First-principles data

With HISS, we obtain for Br6 Cs2 Mn1(1 1 1) surface (space group Fm3̄m) (film thickness 12.2 Å) an E_vac − E_CBM of 5.63 eV.
Calculations on a neutral Cd interstitial in Cd7HgS7Se (space group Cm) (32-atom cell) with DFT (PBEsol) yield a calculated E_LUMO − E_HOMO of 0.128 eV.
Calculations on a neutral N vacancy (next to 3 Nb and 3 Y) in YNbN2 (space group Pnma) (32-atom cell) with DFT (PBEsol) yield a density of states within about 0.4 eV of the Fermi energy of 0.329 states/eV per atom.
Calculations on a (110)-oriented slab of Eu1 In4 (thickness ~9 Å, Mg replacing the outermost In atoms) with DFT (r2SCAN) yield a magnetic moment of 1.43 μB/atom.
Calculations on Se_Te in Te1 Ti3 (space group P1) (sublattice concentration 1/8) with PET-OMAD-S (machine-learned potential) yield a ΔE_sub of -0.93 eV.
Calculations on neutral Zn_Cd (site 2 of 4) in ordered Mg₀.₁₂₅Cd₀.₅Zn₀.₃₇₅O (space group P3m1) (48-atom simulation cell, with respect to the elemental phases) with r²SCAN+D3(BJ) (remark: doubtful: it includes the strain energy of another functional's geometry) yield an energy of formation of -1.00 eV.
Calculations on a sheet of HfPt4S2Se8 (space group Cm) (2 layers) with rVV10 (remark: doubtful) yield an IP of 5.27 eV.
With DFT (PBEsol), we obtain for ordered Al₀.₂₅In₀.₇₅O (space group Amm2) (remark: doubtful) a harmonic mean of the directional hole effective masses of 0.305 mₑ.
With DFT (r2SCAN), we obtain for a (100)-oriented slab of Cu1 Hf1 Pt2 (~8 Å thick ({110} of the parent tetragonal lattice), outermost Cu replaced by Ag) a work function Φ of 4.67 eV.
Calculations on a neutral Ru vacancy in K2RuF2Cl4 (space group C2/m) (36-atom cell) with DFT (r2SCAN) yield a largest displacement magnitude among host-lattice atoms of 1.094 angstrom.
Calculations on In1 Pd2 Th2(1 0 0) surface (space group P4/mbm) (film thickness 3.9 Å) with BEEF-vdW yield a work function Φ of 3.42 eV.
Calculations on neutral V_F in F1 Mg1 Na1 O4 S1 (space group C2/c) (32-atom supercell) with DFT (LDA) yield a calculated largest spacing between adjacent energy levels near the Fermi level of 3.729 eV and a calculated E_LUMO − E_HOMO of 0.515 eV.
Calculations on Sc_Ti in Pd2 Ti1 V5 (space group P4̄m2) (sublattice concentration 1/4) with r²SCAN-L yield a density of states within about 0.4 eV of the Fermi energy of 1.185 states/eV per atom.
Calculations on Ge substituting for Bi (site 3 of 4) in Bi4Ta2O11 (space group P-1) (1 in 8) with AM05 yield a total spin moment per cell of 0.998 μ_B and a maximum local spin moment of 0.337 μ_B.
With PET-OMat-S (machine-learned potential), we obtain for Co21Ga2B6 (space group Fm-3m) a formation energy from the elements of -0.21 eV/atom.
With mBEEF, we obtain for Nb1 Pd1 Si1(101̄0) surface (space group P6̄2m) (film thickness 9.2 Å) a density of states within about 0.2 eV of the Fermi energy of 0.549 states/eV per atom.
Calculations on Ag1 La1 Sb2(1 0 0) surface (space group P4/nmm) (film thickness 8.8 Å) with WC (remark: doubtful: it includes the strain energy of another functional's geometry) yield a surface energy per unit area of 0.95 J/m^2.
With PET-MAD-S 1.6 (machine-learned potential), we obtain for N3 Nb2 Ti1 (space group P6̄m2) an elastic stiffness c44 of 168.0 GPa and a ν (Hill average) of 0.188.
Calculations on Au2 In1 Sb1(1 1 0) surface (space group P4/mmm) (film thickness 11.2 Å) with DFT (PBEsol) (remark: doubtful: this method may have relaxed the cell to another structure than the given one) yield a density of states within about 0.2 eV of the Fermi energy of 0.378 states/eV per atom.
With TASK, we obtain for neutral Cr_Sr in Cr1 F4 Sr1 (space group I4/mcm) (24-atom supercell) a total spin moment per cell of 20 μ_B and a maximum local spin moment of 3.897 μ_B.
Calculations on Al4 Co1 Pt2(0001) surface (space group R3̄m) (film thickness 13.5 Å) with r²SCAN+rVV10 (remark: doubtful) yield a work function Φ of 4.39 eV.
Calculations on In3 La3 Rh2 (space group P6̄2m) with hybrid DFT (HSE06) yield a V/N of 25.6 Å³ per atom.
Calculations on Bi1 In2 Pd4 Sb1 Zr4 (space group I4̄) with DFT (r2SCAN) yield a harmonic mean of the directional hole effective masses of 0.587 mₑ and a mixing enthalpy with respect to I4̄2d Zr₂Pd₂InSb and I4̄2d Zr₂Pd₂InBi of 0.557 meV/atom.
With HSE12+SOC, we obtain for Cd2 S2 Te1 Zn1(0 1 0) surface (space group Imm2) (film thickness 8.4 Å) a calculated Eg^dir of 1.996 eV.
With DFT (r2SCAN), we obtain for neutral Se_S in Mo1 S2 Se2 V1 (space group P6̄m2) (24-atom supercell) a density of states within about 0.4 eV of the Fermi energy of 0.283 states/eV per atom, a DOS spin polarization near EF of -26.26 %, a total spin moment per cell of 3.846 μ_B and a maximum local spin moment of 1.028 μ_B.
Calculations on Au2 Ir1 Zn5(1 0 0) surface (space group I4/mmm) (film thickness 6.0 Å) with DFT (r2SCAN) (remark: doubtful: the cells may differ in a second way, such as a distortion that only some of them made, so their differences needn't come from the stated change) yield a work function Φ of 4.59 eV.
With DFT (LDA), we obtain for neutral V_Se in Cd1 S2 Se1 Zn2 (space group R3m) (24-atom supercell) a calculated largest spacing between adjacent energy levels near the Fermi level of 1.394 eV and a calculated E_LUMO − E_HOMO of 1.394 eV.
With DFT (r2SCAN), we obtain for Ir1 Li4 O4 (space group I4/m) (remark: not the ground state; doubtful) an electron band mass of 5.07 mₑ.
Calculations on the (100) surface of Sn4PSe3 (space group I4/mmm) (5.8 Å film) with hybrid DFT (HSE06) yield a calculated electronic band gap of 0.00 eV.
Calculations on neutral Oᵢ in ordered W₀.₆₂₅Mo₀.₃₇₅ (space group Pmm2) (32-atom supercell) with DFT (LDA) yield a density of states within about 0.4 eV of the Fermi energy of 0.575 states/eV per atom.
Calculations on the (100) surface of LaTaGe (space group P4/nmm) (6.1 Å film) with HSEsol (remark: doubtful: it includes the strain energy of another functional's geometry) yield a surface energy per unit area of 1.80 J/m^2.
With PET-OMAD-S (machine-learned potential), we obtain for Zn_Ga (site 5 of 6) in Al1 Ga6 Sb7 (space group P1) (sublattice concentration 1/12) a ΔE_sub of 0.40 eV.